Simulation summary

DFT-r2SCAN gives LiCo2BO4 (#121) a largest atomic moment of 2.32 μB, a magnetisation of 0.00 T and a lead of parallel spins over the best other order of -64 meV per magnetic atom.